Simulation summary

PBEsol on HSE06 geometries gives a germanium dopant on a silicon site (GeSi) in α-quartz SiO2 (charge -1, spin 1/2, about C1 symmetry, nucleus: O with 1 Si at 1.59 Å and 1 Ge at 1.88 Å, 1.88 Å from the atom with the most spin, mean of 2 alike) (remark: a lower, rearranged state exists) an a_iso(¹⁷O) of -127 MHz, a ¹⁷O anisotropic HFCC A_aniso (A∥ = A_iso + 2A_aniso) of -29.9 MHz and a Voronoi spin population of the atom of 0.191 electrons.

HSE06 hybrid DFT gives the H-decorated W_In defect in the near-interface region of a-Al2O3 on bixbyite In2O3(001) (in the bixbyite In2O3 region, d = 0.9 Å from interface 1) (remark: one site in one model; this method missed its lab check) a Fermi contact coupling of 183W at the atom carrying the most spin, charge state +1 of -125.8 MHz.

r2SCAN meta-GGA predicts that the Σ11 (441)/(-2-25)[1-10] asymmetric tilt grain boundary in rock-salt MgO (remark: not checked against measurements) has a W_sep (to plain, relaxed crystal faces) of 3.82 J/m² and a bulk work of separation W_sep for the same planes as the GB of 6.49 J/m².

r2SCAN+rVV10 gives one CO2 molecule in amorphous SiOCN with 11 at.% H (Si40O40N18C10H14 model) (site: one cell's bottleneck, ring: 10 Si, 3 C, 7 O, center to nearest atom of undisturbed glass: 1.48 Å, shortest contact: O–H 2.06 Å) (remark: not checked against measurements; the glass is a bond-switching model; for the intact gas, which may also react with the glass) an activation energy of permeability (peak of the lowest-barrier path across the glass, gas-phase reference) of 0.58 eV, an activation energy for diffusion, from the most stable site to the top of the easiest path through the glass of 1.12 eV and a zero-point energy (ZPE) correction to the energy barrier for permeation of 0.04 eV.

HSE06-D3(BJ)//r2SCAN+rVV10 predicts that the reaction As (adatom) + Ge (top layer) → As (top layer) + Ge (adatom) (an adatom's exchange into the top layer) on clean Si(001)-2×1, with its top layer of Ge (2.36 nm² cell) (remark: not checked against measurements) has an E_rxn of -0.13 eV and a ΔEr (product at best site found) of -0.28 eV.

r2SCAN+rVV10 predicts that tetragonal (P42/nmc) ZrO2 co-doped with 3.12 at.% La and 3.12 at.% Nb (cation basis) (stress-free, Zr30LaNbO64 SQS supercell, one configuration) has a cell volume divided by the number of cation sites of 33.94 Å3.

RPBE//rev-vdW-DF2 predicts that SiH3 adsorbed on Cl-precovered Mo(110) with 8.9 Cl atoms per nm² (simulation cell of 1.12 nm² in the surface plane) (remark: the same calculation in rev-vdW-DF2 missed its lab check on clean surfaces; the layer rearranges into a higher form than its reference, and a lower one may exist) has a reaction energy of formation from gaseous SiH4 and gaseous H2 of 1.18 eV and an E_ads − E_ads(clean surface), positive if weaker of 2.78 eV.

ωB97X-D3(BJ) gives gaseous GaCl(NH2)2⁺ (doublet, cation of: diamidochlorogallium) a ZPE correction of 1.395 eV, a lowest harmonic vibrational wavenumber of 127 cm^-1 and a highest harmonic vibrational frequency of 3706 cm^-1.

transition-state theory on PBE0-D3(BJ) gives the gas-phase reaction Zr(NEtMe)(OMe)3 → ZrH(OMe)3 + MeN=CHMe (remark: not checked against measurements; the saddle lies below the separated products) a log10(k∞/s⁻¹) at 200 °C of -5.5, a log10(k∞/s⁻¹) at 300 °C of -2.2 and a log10(k∞/s⁻¹) at 400 °C of 0.1.

LAK on r2SCAN geometries predicts that a Zn atom (bonded to 4 O; to 5 O without the defect; 3.90 Å from the defect) at an O vacancy holding two H (charge +2; as one H on metal and a hydroxyl; the missing O was bonded to 2 Ga and 1 Zn; nearest metals Ga at 1.9 Å, Ga at 1.9 Å, Zn at 2.6 Å, In at 3.6 Å and Ga at 3.8 Å) in InGaZnO4 in a low-density amorphous state at 5.24 g/cm³ (remark: such values missed their lab check; a learned potential made the glass) has a ⁶⁷Zn C_Q of 23.9 MHz.

transition-state theory on HSE06-D3(BJ)//r2SCAN+rVV10 gives the reaction HfCl4 → HfCl3* + Cl* on hydroxylated hexagonal La2O3(0001) (10.0 OH/nm²) (10 Pa gas pressure, 1.20 nm² cell) (remark: r2SCAN+rVV10 missed its lab check on sticking probabilities; other bonds change too; the slab has a lower form; the surface has many forms, and lower ones may exist) a log10 of the reverse rate constant in s⁻¹ at 250 °C of 2.5.

DFT-LDA predicts that wurtzite Al0.67Sc0.33N with La on 8.33% of the cation sites ((0001) film at +1% biaxial strain, one quasi-random Al28Sc16La4N48 cell, lowest unconstrained path found for polarization reversal in 48 formula units) (remark: not checked against measurements) has a ferroelectric switching barrier of 61.2 meV per formula unit.

r2SCAN meta-GGA predicts that an In atom (bonded to 6 O; 2.57 Å from the defect) at interstitial H (charge -1; as a hydroxyl; nearest metals In at 2.6 Å, Ga at 2.7 Å, In at 2.7 Å, In at 3.1 Å and Zn at 3.2 Å) in amorphous In-Ga-Zn oxide (In:Ga:Zn = 10:1:1) (remark: such values missed their lab check, which had only other elements; a learned potential made the glass; metals trap two of the electrons, and in HSE06 such forms are almost never as stable as charge +1; includes a lasting rearrangement of the glass; the sign means little, as η is near 1) has a ¹¹⁵In C_Q of 149 MHz and a quadrupolar asymmetry parameter ηQ of 0.95.

DFT (PBEsol) gives hexagonal Laves phase Re2Lu (DFT-r2SCAN optimised crystal structure) a specific Sharvin conductance, (0001) plane of 0.645 ×10¹⁵ S/m², a specific Sharvin conductance, (10-10) plane of 0.531 ×10¹⁵ S/m², a specific Sharvin conductance, (11-20) plane of 0.548 ×10¹⁵ S/m² and a specific Sharvin conductance, (10-11) plane of 0.600 ×10¹⁵ S/m².

HSE06-D3(BJ)//r2SCAN+rVV10 gives the reaction Hf(C2H5)4* → Hf vacancy + Hf(C2H5)4(g) at a top Hf atom (originally bonded to 6 F) on HfF4(100) (lateral cell area of 1.52 nm²) (remark: not checked against measurements) a desorption energy of the etching product of 1.00 eV.

transition-state theory on ωB97M-V//r2SCAN+rVV10 gives bis(ethylcyclopentadienyl)ruthenium adsorbed on a full inhibitor layer of acetylacetone (enol) (bound by Hacac + OH* → C5H7O2* + H2O; 2.0 per nm²), less one molecule per cell, on amorphous TiO2 with 4.1 OH per nm² (1.46 nm² cell) (remark: not checked against measurements; one patch of a glass that a learned potential made; with estimated vibrations) an Arrhenius parameter Ea of molecular desorption at 250 °C of 0.98 eV, a 150 °C rate constant for desorption as the intact molecule, as log10(k/s⁻¹) of 6.5, a 250 °C rate constant for desorption as the intact molecule, as log10(k/s⁻¹) of 8.8 and a 350 °C rate constant for desorption as the intact molecule, as log10(k/s⁻¹) of 10.3.

HISS gives Tc incorporated on the Ga sublattice in gallium phosphide (GaP) (spin magnetic moments of 0 and 1 μB in charge states 0 and -1, respectively) (remark: such barriers missed their lab check, and real ones can be far lower) a Marcus barrier for conduction-band electron capture by the 0 charge state of 0.26 eV.

DFT (PBEsol) predicts that CaAl4 (I4/mmm) (remark: not checked against measurements) has a combined area of the spin-up and spin-down Fermi surfaces of 17.8 Å⁻², a vF (Fermi-surface average) of 7.84 ×10⁵ m/s and a density of states at the Fermi level of 0.332 states/(eV atom).

rev-vdW-DF2//r2SCAN+rVV10 predicts that (cyclopentadienyl)trimethoxohafnium adsorbed on a full inhibitor layer of (dimethylamino)trimethylsilane (bound by SiMe3(NMe2) → SiC5H14N* + ½ H2; 1.9 per nm²), less one molecule per cell, on bare Ru(0001) (1.57 nm² cell) (remark: not checked against measurements) has an energy of molecular adsorption, with negative values meaning bound of -1.84 eV.

ωB97M-V//ωB97X-D3(BJ) predicts that the gas-phase dissociative ionization e⁻ + Ni(MeCp)H → Ni(MeCp)⁺ + H + 2 e⁻ (remark: not checked against measurements; a ground state's spin is unsure) has a 0 K thermochemical limit for the reaction of 9.53 eV.

HSE06 (partly with r2SCAN force constants) + T-matrix and Boltzmann transport gives a silicon dopant on an antimony site (SiSb) in zinc-blende AlSb (q = -1, no scattering by free electrons or holes) (remark: the same calculation in r2SCAN missed its lab check on dopants that give free carriers; the defect's scattering is probably a little low) a critical defect density nc for a 10% loss of lattice thermal conductivity (LTC) at 300 K of 4.7e+18 cm⁻³ and a critical defect density nc for a 50% loss of lattice thermal conductivity (LTC) at 300 K of 1e+20 cm⁻³.

transition-state theory on rev-vdW-DF2//r2SCAN+rVV10 gives tris(dimethylamino)silane adsorbed on a full inhibitor layer of (dimethylamino)trimethylsilane (bound by SiMe3(NMe2) → SiC5H14N* + ½ H2; 2.0 per nm²) on bare W(110) (1.48 nm² cell) (remark: not checked against measurements; with estimated vibrations) a 150 °C rate constant for desorption as the intact molecule, as log10(k/s⁻¹) of 12.8.

LC-ωPBE-D3(BJ)/SMD//B3LYP-D4 predicts that the aqueous AlF2(H2O)-OAl(OH)2(H2O) + HCl reaction (Al–O cleavage, Al2O3 cluster model) (with 3 extra waters treated explicitly, 1 mol L⁻¹ preassembled etchant, metal first coordinates the incoming group) (remark: this method missed its lab check; the change with temperature is unreliable; the metal has fewer neighbors than in many solids, so may react far more easily than its film; the metal may hold too few waters; ωB97M-V's barriers on metals are below measured ones; forms with a further bridge, which can be much lower, were left out) has a log₁₀(k_TST/s⁻¹) per bond (80 °C, [preassociated etchant] = 1 M) of 6.1.

DD-PBE0 on HSE06 geometries predicts that a vacancy of Ge next to interstitial H in rutile GeO2 (P42/mnm) (charge -2, spin 1/2, about Cs symmetry, nucleus: O with 2 Ge at 1.91 to 1.92 Å, with the most spin) has an a_iso(¹⁷O) of -51.4 MHz, a ¹⁷O anisotropic HFCC A_aniso (A∥ = A_iso + 2A_aniso) of -133 MHz, a ¹⁷O quadrupolar coupling constant CQ of -13.4 MHz and a Voronoi spin population of the atom of 0.893 electrons.

r2SCAN on HSE06 geometries gives La on Zr's site in monoclinic ZrO2 (P21/c) (charge +1, spin 1, about C1 symmetry) (remark: a lower, rearranged state exists) a total lanthanum spin population of 0.04 electrons, a total oxygen spin population of 2.03 electrons and a total zirconium spin population of -0.07 electrons.

CCSD(T)//ωB97X-D3(BJ) gives gaseous Rh(NH2)2 (name: diamidorhodium) (remark: not checked against measurements; a ground state's spin is unsure; spin-contaminated) a vertical detachment energy (VDE) of the anion of 1.51 eV.

r2SCAN+rVV10//rev-vdW-DF2 predicts that Mo((CH3)3CNH2)(NH2) adsorbed on Mo/N-terminated β-Mo2N(001) (remark: the same calculation in rev-vdW-DF2 missed its lab check) has an E_f (vs. Mo(s), CH4(g), NH3(g), H2(g)) of 1.75 eV.

RPBE on rescaled rev-vdW-DF2 geometries predicts that Al substituting for one Si atom at a depth of 5.0 Å in Si/Ti-terminated TiSi(210) (axes b < c < a) (remark: the same calculation in rev-vdW-DF2 missed its lab check on pure metals) has an Al-for-Si substitution energy vs. solid aluminum and silicon of 0.89 eV.

HSE06 hybrid DFT predicts that an aluminum dopant on a silicon site (AlSi) in HfSiO4 (I4_1/amd) (charge +1, spin 1, about C2 symmetry, nucleus: O with 1 Al at 1.79 Å and 2 Hf at 2.19 to 2.36 Å, with the most spin, mean of 2 alike) (remark: a lower, rearranged state exists) has a PAW-sphere p spin population of the atom of 0.669 electrons.

r2SCAN ΔSCF on r2SCAN+rVV10 geometries gives an O atom (bonded to H and C, and to Ru of the surface) of intact adsorbed acetic acid on bare RuAl (110) substrate (at a coverage of 1.00/nm²) (remark: its lab check passed, but had no case like this) an EB(O 1s) (EF = 0, calibrated to one experimental line) of 533.18 eV.

r2SCAN meta-GGA predicts that the Σ73 (830)[001] symmetric tilt grain boundary in fcc Al (remark: not checked against measurements) has a W_sep (to plain, relaxed crystal faces) of 1.64 J/m² and a bulk work of separation W_sep for the same planes as the GB of 2.33 J/m².

rev-vdW-DF2 on r2SCAN+rVV10 geometries predicts that the reaction Si-CH3 + H2O → Si-OH + CH4 of one molecule with one Si-CH3 bond in organosilica glass (SiCOH) with equimolar CH3 and Si (model composition Si22C22O33H66) (scission of one 1.85 Å bond chosen for its low-lying transition state, with 2 O and 2 C around the attacked silicon and 3 H and 1 Si around the leaving carbon, whose other bonds lie 111°, 111° and 113° from it) (remark: barely checked against measurements; the glass is a bond-switching model; probably about 0.2 eV too low, to judge by coupled cluster on molecules) has a transition-state energy relative to the gas-phase molecule and pristine glass of 1.59 eV and an E_act with respect to the molecule's most favorable state next to the bond of 2.00 eV.